Ge replacing Zn, plus added H, near the interface of an amorphous HfO2 layer on amorphous InGaZn4O7, 1.7 Å into the a-InGaZn4O7 from interface 1 by HISS (remark: one site in one model; shallow levels aren't counted) → stable charge state across the a-InGaZn4O7 band gap 3 e